First-principles data

In the lab, URu2Si2 (I4/mmm) shows a = 4.12, c = 9.5 Å (tetragonal) and a density of 10.1 g/cm³ (body-centred tetragonal). DFT (PBEsol) gives URu2Si2 in I4/mmm (remark: not the ground state) a lattice parameter a of 4.098 Å, a length of lattice vector c of 9.468 Å, a density ρ of 10.37 g cm⁻³ and a mean nearest-neighbour distance of 2.518 Å.

SevenNet-0 (machine-learned potential) predicts that RuCoAg2Al6 in P3m1 (on the lattice of RuCoCu2Al6) has a K0 of 209 GPa.

optB88-vdW gives hexagonal W2N3 (at a pressure of 3 GPa) a density of states N(E) averaged over approximately EF ± 0.2 eV of 0.393 states/eV per atom.

r²SCAN-L predicts that BaOsF6 in R-3 has a theoretical Eg of 0.37 eV.

optB88-vdW gives CBr4N2S3 in Pna21 (at a pressure of 3 GPa) a cell volume per atom of 20.8 Å3/atom.

DFT (PBEsol) gives MnCo5 in Cmmm a ΔHf of 0.07 eV per atom.

PBEsol+SOC predicts that GdCo2Ge2 in I4/mmm (+4.5% shear deformation between [001] and [100]) has a theoretical Eg of 0.00 eV.

DFT (PBEsol) gives Cs6H4ClF in C2/m a Debye temperature derived from elastic moduli of 146.7 K.

DFT (PBEsol) gives InSiGe2C3N in Pm a cell volume per atom of 12.2 Å3/atom.

DFT (PBEsol) gives LiSeO4 in P-1 an electron band mass of 1.13 m₀.

PBEsol+DMFT predicts that AlRuO3 in Pm-3m has a largest screened d-shell local moment in the paramagnetic phase of 0.538 μB, a largest unscreened (instantaneous) d-shell local moment of 1.575 μB and a ratio of the quasiparticle effective mass to the band mass of 1.500.

HSE06@PBE predicts that ordered Sn0.625Ge0.375O in P4mm ((001) in-plane biaxial strain of +1.5%) has a theoretical Eg of 0.86 eV.